DFT (PBE) run on TaNbC₂ in P6̄m2, C-site S (next to 3 Nb and 2 Ta), 1-in-16 replacement finished: a = 3.741 Å, cell parameter along the c axis = 4.469 Å, mean dopant–neighbour distance over the 5 closest atoms = 2.357 Å, ΔV_atom/V_atom = 2.590 %
DFT (PBE) run on MgZn₂O₃ in P3m1, (112̄0) surface, 6.5-Å-thick slab finished: electron affinity = 3.89 eV
r²SCAN+rVV10 run on Ga₃P₂Sb in Imm2, (010) surface, 12.2-Å-thick slab (remark: doubtful: it includes the strain energy of another functional's geometry) finished: surface energy per unit area = 1.01 J/m²
RPBE run on MgAu₂TiGe₂ in R3m, Ge-site Sb (4-fold site), doped with 25% antimony (remark: doubtful) finished: total magnetization of the cell = 0.001 Bohr magnetons, highest spin magnetic moment among all atomic sites = 0.001 Bohr magnetons
DFT (PBEsol) run on YSc₂N₃ in P3̄m1, neutral Y-site vacancy, 36 atoms per supercell, pure elements as reference finished: E_form = 8.66 eV
DFT (PBEsol) run on alpha-quartz GeO₂ in P3₂21, (0001) surface, 5.7-Å-thick slab finished: surface energy per unit area = 1.78 J/m²
HSE06 hybrid DFT run on RbSrCO₃F in P6̄m2, (112̄0) surface, 10.5-Å-thick slab finished: electron affinity = 1.41 eV
HSE06 hybrid DFT run on Ge₃Si₅ in Cm finished: calculated largest gap near EF = 1.131 eV, calculated energy gap between occupied and unoccupied states = 1.131 eV
DFT (PBE) run on Ag₃Pt in Pm3̄m finished: average volume per atom = 17.1 Å³/atom
DFT (PBE) run on CsRbSnBr₆ in F4̄3m, (110) surface, 7.9-Å-thick slab finished: mean distance to the closest neighbouring atom = 2.874 Å, film thickness (nucleus to nucleus) = 7.372 Å, minimum interatomic distance = 2.625 Å
PET-MAD-S 1.6 (machine-learned potential) run on AlGa₇As₄Sb₄ in P3m1 finished: elastic constant C44 = 28.94 GPa, Γ-point frequency of the computational cell's topmost phonon branch = 356.0 cm-1, mixing enthalpy with respect to P3m1 Ga₂AsSb and P3m1 Al₂AsSb = 7.615 meV atom⁻¹, νH = 0.247, Vickers hardness (empirical model) = 5.149 GPa, speed of sound (longitudinal, polycrystalline) = 4.413 km s⁻¹
RPBE run on WTeMo2O12 in I4mm (remark: doubtful: it includes the strain energy of another functional's geometry) finished: mixing enthalpy with respect to P4mm WMoO₆ and P4mm TeMoO₆ = 7.669 meV atom⁻¹
vdW-DF-C09 run on C54 TiSi₂, (100) surface, 9.5-Å-thick slab finished: density of states within about 0.2 eV of the Fermi energy = 0.549 states/eV per atom
PW91 run on monoclinic HfO₂ in P2₁/c, (010) surface, 10.4-Å-thick slab (remark: doubtful: the cell's symmetry or starting geometry may have kept it from a lower structure) finished: electron affinity = 1.95 eV; vs lab value: HfO2 (phase not stated): electron affinity = 2.5 eV
PBEsol+D3 run on beta-cristobalite SiO₂ in I4̄2d, Si-site Ga, 1-in-8 doping, with +1% equibiaxial strain parallel to (001) finished: total magnetization of the cell = 1 Bohr magnetons, highest spin magnetic moment among all atomic sites = 0.146 Bohr magnetons
DFT (PBEsol) run on B27 TiSi, (001) surface, 14.9-Å-thick slab finished: mean distance to the closest neighbouring atom = 2.453 Å, film thickness (nucleus to nucleus) = 14.07 Å, minimum interatomic distance = 2.368 Å
DFT (PBEsol) run on WMoN2 in P3m1, (11-20) surface, 5.8 Å film finished: electron affinity = 4.15 eV
PET-OMAD-S (machine-learned potential) run on SnPbS₂ in P4/mmm finished: average volume per atom = 24.7 Å³/atom
DFT (PBEsol) run on FeCo₂Ni₃ in P4mm, (110) surface, 3.5-Å-thick slab finished: surface energy per unit area = 2.72 J/m²
DFT (PBEsol) run on CoAg in R3̄m, (112̄0) surface, 6.7-Å-thick slab finished: work function φ = 4.42 eV
MACE-MPA-0 (machine-learned potential) run on FeCoPt₂ in Pmmm finished: ΔHf = -0.17 eV per atom
DFT (PBEsol) run on Sr₂Pt₅Cd₅ in Amm2, Sr-site Ba, doped with 25% barium finished: a = 9.150 Å, unit-cell edge length b = 5.709 Å, cell parameter along the c axis = 9.512 Å, mean dopant–neighbour distance over the 19 closest atoms = 3.543 Å, ΔV_atom/V_atom = 0.890 %
r2SCAN meta-GGA run on TiNiGa in P-62m (remark: doubtful: it includes the strain energy of another functional's geometry) finished: ΔHf = -0.58 eV per atom
HSE06@PBE run on ZrPtS₂Se₂ in Pm, isolated sheet, 2 ML finished: calculated lowest direct bandgap = 1.216 eV